Simulation summary

Q: What does rev-vdW-DF2 give for Al(C2H5)3Cl* + NiCl* -> Al(C2H5)2Cl* + Ni(C2H5)Cl* on Al-terminated Ni2Al3 (10-11)?
A: The Al–C distance in the transition state, breaking bond is 3.05 angstrom, the TS C···Ni distance (bond formation) is 2.13 angstrom, the abs(ν_imag) at the TS, rigid slab is 65 cm-1, the Q_ads^TS (Bader, net) is -3.07 e and the ZPE correction to the forward barrier is -0.05 eV.